{"formula": "alpha-Al2O3", "sg": "R-3c", "case": "Cl on O's site next to N on O's site, charge +1, spin 1/2, about C1 symmetry, nucleus: Cl with 4 Al at 2.15 to 2.32 Å, part of the defect, 2.61 Å from the atom with the most spin", "xc": "PBEsol on HSE06 geometries", "remark": "the isotropic part lacks core polarization; in a test radical the isotropic part was over 25% off the all-electron value", "isotropic part of the ³⁵Cl hyperfine interaction [MHz]": 30.1, "³⁵Cl dipolar hyperfine constant T (A∥ = a_iso + 2T) [MHz]": 12.9}